When the elementary step SiHCl$_{3}$* → SiHCl$_{2}$* + Cl* on the Cl-precovered (8.7 per nm²) Si-terminated NiSi$_{2}$(111) surface (supercell area of 1.15 nm²) is calculated with r2SCAN+rVV10//rev-vdW-DF2 (remark: the same calculation in rev-vdW-DF2 missed its lab check on clean surfaces' barriers; the barrier may be too high, as the path starts above the reactants' lowest state; the surface itself rearranges; the layer rearranges into a higher form than its reference, and a lower one may exist; it binds differently on the clean surface), the difference in gas-referenced transition-state energy between the covered and clean surfaces (covered − clean) is 2.59 eV.
When gaseous GeI (name: iodogermylidyne radical) is calculated with G0W0@ωB97X-D3(BJ)//ωB97X-D3(BJ) (remark: not checked against measurements), the binding energy of occupied level 7 counted down from the HOMO, degenerate levels counted once is 16.1 eV and the binding energy of occupied level 8 counted down from the HOMO, degenerate levels counted once is 21.3 eV.